Q: What does r²SCAN ΔSCF give for a Zn atom (with a share of the trapped electrons; neighbours O at 1.92, 1.96 and 2.33 Å; nearest metal In at 2.61 Å; 2.41 Å from the defect) at interstitial H (charge -1; as a hydroxyl; nearest metals Zn at 2.4 Å, In at 2.7 Å, In at 2.8 Å, Ga at 2.9 Å and In at 3.1 Å) in amorphous multicomponent oxide with In, Ga and Zn cations in a mole ratio of 2:2:1 (remark: not checked against measurements; a learned potential made the glass; metals trap two of the electrons, and in HSE06 such forms are almost never as stable as charge +1; without the cell's charged background, about 0.2 eV higher per unit of positive charge)?
A: The Zn 2p core-level shift (CLS) from the mean Zn binding energy in the pristine film is -0.28 eV.

Task: estimate the r²SCAN+rVV10 result for the reaction Si-C + H2O → Si-OH + H-C of one molecule with one Si-C bond in amorphous Si28B24N54C8H10 cell representing SiBCN with 8 at.% H (pre-reaction complex at one representative 1.81 Å Si–C bond, attacked Si coordinated by 2 N and 2 C, leaving C by 2 B and 2 Si at 81°, 104° and 132° to that bond) (remark: the glass is a bond-switching model).
Answer: internuclear distance r between the attacked silicon and the leaving carbon 1.81 Å, separation between the Si under attack and the incoming molecule's O 3.91 Å, distance between the O of the molecule and the transferred H 0.98 Å and distance between the leaving C and the transferred H 3.38 Å

Q: What does optB88-vdW//r²SCAN+rVV10 give for (cyclopentadienyl)tris(dimethylamido)hafnium adsorbed on a full inhibitor layer of hexanethiol (bound by HexSH → C6H13S* + ½ H2; 6.1 per nm²), less one molecule per cell, on clean Cu(111) (simulation cell cross-section 1.48 nm²) (remark: not checked against measurements)?
A: The molecular ΔE_ads (negative for binding) is -0.83 eV.

Q: What does r²SCAN ΔSCF on r²SCAN+rVV10 geometries give for a C atom (in C13H17HfO; bonded to 3 C and Hf; one of 2 alike) of the adsorbed product of the step N-H* + Hf(MeCp)2Me(OMe) → N-Hf(MeCp)2(OMe)* + CH4 on (0001)-oriented β-Si3N4 with surface concentrations of 6.0 × 10¹⁴ NH2/cm² and 6.0 × 10¹⁴ NH/cm² (θ = 0.67 nm⁻²) (remark: its lab check passed, but had no case like this; the product may have lower forms)?
A: The C 1s XPS binding energy referred to the vacuum level of the surface before adsorption and calibrated to a single measured peak is 289.08 eV.

Task: estimate the rev-vdW-DF2 result for NH2NH adsorbed on Mo(110) precovered with 3.6 Br per nm² (1.12 nm² cell) (remark: this method missed its lab check on clean surfaces).
Answer: formation energy relative to NH3(g) and H2(g) -0.18 eV and change in adsorption energy relative to the clean surface (positive = weaker binding) 0.20 eV

Task: estimate the HSE06 result for Si-site W in β-SiC.
Answer: ZPL position for hole capture by a center of charge +1 1.12 eV, dFC (hole capture, initial charge state +1) 0.33 eV, avg. phonon energy (h⁺ capture at q = +1) 95 meV, lower bound on the Huang–Rhys factor S for hole capture in charge state +1 3.5, classical activation energy for non-radiative capture of a hole by the defect with charge +1 0.47 eV and luminescence peak if a centre of charge +1 captures a hole radiatively 0.79 eV

Task: estimate the PBEsol (partly with r²SCAN force constants) + T-matrix and Boltzmann transport result for B-site Be in cubic BN (1×10²⁰ cm⁻³ of defects in the -1 charge state, neglecting phonon-carrier scattering) (remark: the same calculation in r2SCAN missed its lab check on dopants that give free carriers; the defect's scattering is probably a little low).
Answer: average inverse relaxation time for phonon-defect scattering at 3 THz (force-constant change ΔK only) 0.014 ns⁻¹, average inverse relaxation time for phonon-defect scattering at 4 THz (force-constant change ΔK only) 0.046 ns⁻¹, average inverse relaxation time for phonon-defect scattering at 6 THz (force-constant change ΔK only) 0.25 ns⁻¹, average inverse relaxation time for phonon-defect scattering at 8 THz (force-constant change ΔK only) 0.91 ns⁻¹, average inverse relaxation time for phonon-defect scattering at 12 THz (force-constant change ΔK only) 8.2 ns⁻¹ and average inverse relaxation time for phonon-defect scattering at 16 THz (force-constant change ΔK only) 38 ns⁻¹

Task: estimate the HSE06 on r²SCAN geometries result for a Zn atom (bonded to 4 O at 1.94 to 2.07 Å) in amorphous multicomponent oxide with In, Ga and Zn cations in a mole ratio of 5:1:6 (quenched structure 4, no defects) (remark: such values missed their lab check; a learned potential made the glass).
Answer: nuclear quadrupole coupling constant C_Q of ⁶⁷Zn -25.0 MHz